Calculated properties

1. NdFe2Ge2 in I4/mmm, (001) face: r2SCAN surface energy 1.50 J/m²
2. YMn2Pd9 in P4/mmm, (102) face: r2SCAN surface energy 1.72 J/m²
3. Ti3SnN in Cmcm, (130) face: r2SCAN surface energy 1.58 J/m²
4. Hf3Si2 in P4/mbm, (210) face: r2SCAN surface energy 2.39 J/m²
5. Ta2Be in I4/mcm, (301) face: r2SCAN surface energy 3.12 J/m²
6. Cs2Te in Pnma, (100) face: r2SCAN surface energy 0.18 J/m²
7. ZrFe3Ge2 in Pmmn, (100) face: r2SCAN surface energy 1.89 J/m²
8. K2AgAu in Amm2, (111) face: r2SCAN surface energy 0.25 J/m²
9. K3SbSe3 in P213, (310) face: r²SCAN+rVV10 surface energy 0.35 J/m²
10. Zr3Si in P42/n, (310) face: r2SCAN surface energy 1.96 J/m²
11. PaPt3 in P63/mmc, (0001) face: r2SCAN surface energy 1.45 J/m²
12. cadmium thiogallate (CdGa2S4), (101) face: r2SCAN (remark: may be polar) surface energy 0.55 J/m²
13. Hf2Mo2C3 in C2/m, (31-1) surface: r2SCAN surface energy 1.96 J/m²
14. Pr3AsSe2 in P-3m1, (01-12) face: r2SCAN surface energy 0.59 J/m²
15. Nd6IrO12 in R-3, (21-31) face: r2SCAN surface energy 0.93 J/m²
16. Gd2Fe17C3 in R-3m, (10-11) face: r2SCAN surface energy 2.32 J/m²
17. LaNiSi2 in Cmcm, (110) face, spin polarization neglected: PBEsol surface energy 1.48 J/m²
18. ScRuZn2 in I4/mmm, (001) surface: r2SCAN surface energy 1.76 J/m²
19. Ba5Bi2O2 in P4/mmm, (201) face: r²SCAN+rVV10 (remark: may be polar) surface energy 0.65 J/m²
20. Tl2Ru2O7 in Fd-3m, (210) face: r2SCAN surface energy 1.08 J/m²
21. kesterite AgCuZnSnSe4, (100) face: r2SCAN surface energy 0.55 J/m²
22. YAg4Al2 in I4/mmm, (211) face: r2SCAN surface energy 1.19 J/m²
23. monoclinic Gd2O3, (20-1) face: r2SCAN surface energy 0.87 J/m²
24. CaAg2Zn3 in P6/mmm, (21-30) surface: r2SCAN surface energy 1.00 J/m²
25. MoN in P63/mmc, (10-10) face: r2SCAN surface energy 2.22 J/m²
26. GeSb3Se6 in R3, (10-17) face: r²SCAN+rVV10 surface energy 0.27 J/m²
27. Ta7Mo5 in Cmmm, (061) face: r2SCAN surface energy 2.81 J/m²
28. CoBe4 in I4/m, (110) face, spin polarization neglected: r2SCAN surface energy 2.03 J/m²
29. Fe2Co3Ga in P-3m1, (10-12) surface: r2SCAN surface energy 2.39 J/m²
30. HfRhSn in P-62c, (10-11) face: r2SCAN surface energy 1.56 J/m²
31. Ca3CrS5 in P63/mcm, (21-32) face: r2SCAN surface energy 0.68 J/m²
32. Cr8O21 in P-1, (012) face: r²SCAN+U surface energy 0.23 J/m²